{"compound": "2-manganese tetraphosphide", "method": "OFR2", "spin magnetic moment μS on the manganese atom [μB]": 0.00}